DFT results

At the SevenNet-l3i5 (machine-learned potential) level, an atomically thin sheet of O1 Pb2 S1 (remark: doubtful: the cell and its end members may not have kept one structure) shows an E_mix (reference: PbO and PbS sheets of the same type) of 262.0 meV per atom.